compound	space group	system	method	remark	result
Sc3In2N5	C2/m	-	DFT (PBE)	without LO-TO splitting	highest-frequency Γ mode without LO–TO splitting 522 cm-1
Ge1 Pb1 S2 Se2	-	two-dimensional structure	DFT (PBEsol)	-	near-Fermi-level density of states (DOS, window half-width ≈ 0.2 eV) 0.251 states/eV per atom